First-principles data

c-indium oxide, N on the O site paired with Ti on the In site (NO–TiIn), charge +1, spin 1/2, on the In site with 6 O at a mean 2.19 Å, about C1 symmetry, nucleus: O with 3 In at 2.12 to 2.25 Å and 1 Ti at 2.14 Å, 2.58 Å from the atom with the most spin by r2SCAN on HSE06 geometries (remark: this charge is never the stable one) → eQV_zz/h at the ¹⁷O nucleus -2.02 MHz, spin-up minus spin-down electron count in the atom's Voronoi cell 0.099 electrons
gallium arsenide [F-43m], Li_i at the core of the undissociated screw dislocation, Burgers vector 1/2⟨110⟩, line along ⟨110⟩, core structure: glide set, reconstructed with a double period, one defect per 16.0 Å of line by dielectric-dependent r2SCAN hybrid on r2SCAN geometries (remark: the same calculation in r2SCAN missed its lab check in Si) → defect–dislocation interaction energy at E_F = E_g/2 above the VBM, attraction counted as positive, charge 0 at the core and +1 in bulk 0.69 eV
rutile tin dioxide, P on the O site (PO), orientationally averaged, 1×10²⁰ cm⁻³ defects in the +3 charge state, P displaced on relaxation into an interstitial–vacancy-like pair, without phonon–carrier scattering by r2SCAN + T-matrix and Boltzmann transport (remark: this method missed its lab check on dopants that give free carriers; the defect's scattering is probably a little low) → lattice thermal conductivity κ_L at 300 K for a boundary mean free path of 20 nm 7.69 W m-1 K-1, lattice thermal conductivity κ_L at 300 K for a boundary mean free path of 100 nm 11.2 W m-1 K-1, lattice thermal conductivity κ_L at 300 K for a boundary mean free path of 1000 nm 15.2 W m-1 K-1
HfI2 + H → HfI + HI reaction with all species adsorbed on Hf/N-terminated HfN(100) by rev-vdW-DF2 (remark: this method missed its lab check; freeing the products takes more than this barrier; a reactant or product has no intact minimum) → E_a relative to separately adsorbed reactants 2.99 eV